{"compound": "TiHf2NbO8", "space_group": "C2/m", "method": "r2SCAN meta-GGA", "max. atomic spin moment m_s [μB]": 0.636}